Sc3AlO (Cmmm) was studied in DFT (r2SCAN), where its ρλ along the worst axis equals 25.8 ×10⁻¹⁶ Ω m².
V6Mn5Ni (Immm) was studied in DFT (r2SCAN), where its ρλ along the worst axis equals 12.5 ×10⁻¹⁶ Ω m² and its current spin polarization equals -54 %.
La3In5 (No. 63) was studied in DFT (r2SCAN), where its ρλ along the worst axis equals 43.7 ×10⁻¹⁶ Ω m².
Within DFT (r2SCAN), Hf3Cu2Ge3 (No. 63) is found to have a ρλ along the worst axis of 22.5 ×10⁻¹⁶ Ω m².
Within DFT (r2SCAN), ZrRhSi (No. 11) is found to have a ρλ along the worst axis of 49.9 ×10⁻¹⁶ Ω m².
Within DFT (r2SCAN), LaPd3Ge2 (No. 12) is found to have a ρλ along the worst axis of 32.2 ×10⁻¹⁶ Ω m².
Ni2AsSe3 (P-3m1) was studied in r2SCAN+rVV10, where its ρλ along the worst axis equals 21.1 ×10⁻¹⁶ Ω m².
Sc5HfRh4 (No. 123) was studied in DFT (r2SCAN), where its ρλ along the worst axis equals 24.2 ×10⁻¹⁶ Ω m².